Au at the Mo(110)/TiN(111) coincidence interface with N-terminated TiN, most stable site, one solute atom per 0.98 nm², matched at 14:13 surface cells, rotated by 0.8°, TiN strained by 0.2% and -2.7%
functional: r2SCAN
remark: an idealized interface, with no sites tried inside the TiN
shortest Au-Mo distance from the solute: 2.74 Å
shortest Au-N distance from the solute: 3.51 Å
Bader charge on the Au solute atom: -1.17 e
volume of the Voronoi polyhedron around the Au solute: 16.5 Å³